Calculated properties

Formula  Symmetry  System  Method  E_surf [J m-2]
Ca3Sc4O9  C2/m  (11-1) surface  r²SCAN  1.45
CuGaTe4Zn2  P2221  (010) face  r²SCAN  0.41